Simulation summary

## 4H-SiC, (Al_Si + P_C) complex, in its lowest form at each charge
HSE06 results
remark: not checked against measurements
relaxation volume ΔV_rel of the 0 charge state: 14.6 Å3
strain derivative of the formation energy in charge state 0 under tensile biaxial strain in the (001) plane: -414 meV/%
dE_f/dε (uniaxial stress ∥ [100], tensile ε > 0, q = 0): -164 meV/%

## amorphous Ga2O3, O atom (bonded to 3 Ga; 2.71 Å from the defect) (the higher in coupling of 2 such) at interstitial H (charge -1; as H on metal; nearest metals Ga at 1.6 Å, Ga at 2.3 Å, Ga at 3.0 Å, Ga at 3.1 Å and Ga at 3.2 Å)
r2SCAN results
remark: such values missed their lab check; a learned potential made the glass; usually not the lowest form at this charge
¹⁷O quadrupole coupling constant (C_Q): 6.70 MHz
asymmetry parameter η of the electric field gradient tensor: 0.28